Computed values

Crystal, Case, Functional, Remark, "ΔIP vs. bare film (bulk VBM reference, mean of both surfaces) [eV]"
free-standing (001) slab of monoclinic (P21/c) ZrO2 with 6 cation layers, after adsorption of 2 H2O per 27 Å² on each of the two surfaces, one-shot HSE06 on r²SCAN+rVV10 orbitals and geometries, not checked against measurements; sensitive to the arrangement of H, -1.23
a free-standing (110) film of 6 cation layers cut from tetragonal (P42/nmc) Hf0.5Zr0.5O2, "indexed on a 3.6 × 3.6 × 5.2 Å cell, Hf and Zr in alternate planes, with 3 H2O taken up on each face per 26 Å² cell", one-shot HSE06 on r²SCAN+rVV10 orbitals and geometries, not checked against measurements; some molecules are loosely bound and turn easily; sensitive to the arrangement of H, -1.96